Computed values

When In2AlN3 [#139] is calculated with r2SCAN, the atomic volume is 11 A^3/atom. When ZrNi2Ge [#194] is calculated with SevenNet-0 (machine-learned potential), the atomic volume is 15 A^3/atom. We ran PBEsol on SrLi2SiTe4 [#113] and found that its atomic volume is 31 A^3/atom. We ran r2SCAN on Co6PtGe4 [#156] (remark: doubtful) and found that its atomic volume is 13 A^3/atom. When IrRuZnGa [#216] is calculated with SCAN+rVV10, the atomic volume is 13 A^3/atom. We ran PBEsol on RhCo5 [#189] and found that its atomic volume is 11 A^3/atom. When MnTiF6 [#2] ((010)-plane biaxial strain: -3%) is calculated with r2SCAN, the atomic volume is 13 A^3/atom. We ran PBEsol on Cu6InSn [#187] and found that its atomic volume is 14 A^3/atom.